Calculated properties

SiO2(101) (P41212) grown on rhombohedral Al2O3(0001), fit 2 | r2SCAN+rVV10 | ideal work of separation 2.60 J/m2 | shortest film–substrate distance 1.59 Å | dipole potential step across the interface 2.66 eV